Computed values

- Sc4Zr2Ga3N3 (C2/c): DFT (r2SCAN) average volume of scandium atoms by Bader partitioning 10.6 Å³, average volume of zirconium atoms by Bader partitioning 14.4 Å³, average volume of gallium atoms by Bader partitioning 26.1 Å³, average volume of nitrogen atoms by Bader partitioning 13.8 Å³
- Y4Al4O11 (Pm): DFT (r2SCAN) average volume of yttrium atoms by Bader partitioning 12.2 Å³, average volume of aluminum atoms by Bader partitioning 5.0 Å³, average volume of oxygen atoms by Bader partitioning 12.1 Å³
- CaUSbO2 (I4mm): DFT (r2SCAN) average volume of calcium atoms by Bader partitioning 13.0 Å³, average volume of uranium atoms by Bader partitioning 19.0 Å³, average volume of antimony atoms by Bader partitioning 41.3 Å³, average volume of oxygen atoms by Bader partitioning 12.8 Å³
- Cs2YGaCl6 (P21/c): r2SCAN+rVV10 average volume of cesium atoms by Bader partitioning 40.1 Å³, average volume of yttrium atoms by Bader partitioning 13.7 Å³, average volume of gallium atoms by Bader partitioning 21.7 Å³, average volume of chlorine atoms by Bader partitioning 34.9 Å³
- MgSnGeBr6 (P42nm): r2SCAN+rVV10 average volume of magnesium atoms by Bader partitioning 6.1 Å³, average volume of tin atoms by Bader partitioning 23.1 Å³, average volume of germanium atoms by Bader partitioning 17.8 Å³, average volume of bromine atoms by Bader partitioning 38.1 Å³
- K2LaUTe4 (P2/m): r2SCAN+rVV10 average volume of potassium atoms by Bader partitioning 22.5 Å³, average volume of lanthanum atoms by Bader partitioning 23.8 Å³, average volume of uranium atoms by Bader partitioning 24.9 Å³, average volume of tellurium atoms by Bader partitioning 52.1 Å³
- KBaUS4 (I4mm): r2SCAN+rVV10 average volume of potassium atoms by Bader partitioning 22.7 Å³, average volume of barium atoms by Bader partitioning 29.6 Å³, average volume of uranium atoms by Bader partitioning 17.7 Å³, average volume of sulfur atoms by Bader partitioning 34.9 Å³
- SrAuInGa2 (Imm2): DFT (r2SCAN) average volume of strontium atoms by Bader partitioning 19.6 Å³, average volume of gold atoms by Bader partitioning 28.8 Å³, average volume of indium atoms by Bader partitioning 23.0 Å³, average volume of gallium atoms by Bader partitioning 21.3 Å³
- La4Ni3Ir (Pmm2): DFT (r2SCAN) average volume of lanthanum atoms by Bader partitioning 23.4 Å³, average volume of nickel atoms by Bader partitioning 21.3 Å³, average volume of iridium atoms by Bader partitioning 27.3 Å³
- La2LuSe3 (P-3m1): r2SCAN+rVV10 average volume of lanthanum atoms by Bader partitioning 23.5 Å³, average volume of lutetium atoms by Bader partitioning 15.3 Å³, average volume of selenium atoms by Bader partitioning 31.0 Å³
- PdAg (P-6m2): DFT (r2SCAN) average volume of palladium atoms by Bader partitioning 16.4 Å³, average volume of silver atoms by Bader partitioning 15.6 Å³
- Mg2Ir5SnSi2 (P4/mbm): DFT (r2SCAN) average volume of magnesium atoms by Bader partitioning 5.5 Å³, average volume of iridium atoms by Bader partitioning 22.3 Å³, average volume of tin atoms by Bader partitioning 15.2 Å³, average volume of silicon atoms by Bader partitioning 8.4 Å³